Computed values

HSE06 hybrid DFT run on Al1 O6 Y3 (Cmc2₁, No. 36) finished: κph at 300 K along the most thermally conductive direction, from the BTE at the HSE06 level = 5.88 W/m·K